Computed values

When the reaction Ir(acac)(CO)2* + O* → Ir(CO)2* + CH3C(O)2CHC(CH3)O* on Ir(111) precovered with 5.0 O per nm² (1.61 nm² cell, acac: acetylacetonate) is calculated with RPBE//rev-vdW-DF2 (remark: the barrier may be too high, as the path starts above the reactants' lowest state; the clean surface's value is doubtful; only an estimate, as no saddle converged; the clean surface's cell may differ in width; it binds differently on the clean surface), the energy of the transition state less that on the clean surface, both relative to the gas is 0.88 eV.

We ran r²SCAN+rVV10//rev-vdW-DF2 on the reaction RuOF4* → RuF4* + O* on Ru(0001) precovered with 11.8 F per nm² (1.02 nm² cell) (remark: the same calculation in rev-vdW-DF2 missed its lab check on clean surfaces' barriers; it binds differently on the clean surface) and found that its energy of the transition state less that on the clean surface, both relative to the gas is 5.48 eV.